DFT results

At the r2SCAN level, the (2 1 1) surface of Ni4ErP2 (P42/mnm) (without spin polarization) shows a vacuum work function of 4.3 eV.
At the r2SCAN level, the (0 0 1) surface of In4Ni2Mn (P4/mmm) shows a vacuum work function of 4.3 eV.